Calculated properties

Calculations on the monoclinic GaAlSb<sub>2</sub> (010) surface in Cm, monoclinic (film thickness 5.5 Å) with PBEsol yield an average nearest-neighbor distance ⟨d<sub>NN</sub>⟩ of 2.837 angstrom, a separation of the film's two opposite outermost atomic planes of 3.507 angstrom and a closest atom–atom distance of 2.797 angstrom.
Calculations on the orthorhombic TaWMo (010) surface in Amm2, orthorhombic (film thickness 6.8 Å) with r2SCAN yield an average nearest-neighbor distance ⟨d<sub>NN</sub>⟩ of 2.725 angstrom, a separation of the film's two opposite outermost atomic planes of 4.478 angstrom and a closest atom–atom distance of 2.689 angstrom.